First-principles data

YScIr (P-62m), (10-10) surface, 18.3 Å film
functional: DFT-HSE06
work function: 2.9 eV

CuIrS2 (P21/m, #11)
functional: vdW-DF2
remark: doubtful
hole mass (harmonic mean over directions): 0.816 m_e

NbCoSi (P4/nmm), (001) surface, 12.3 Å film
functional: DFT-r2SCAN
density of states within about 0.2 eV of the Fermi level: 0.445 states/eV per atom

IrAg2Zn8 (Immm, #71)
functional: DFT-PBEsol
remark: without LO-TO splitting
highest zone-center phonon: 214 cm⁻¹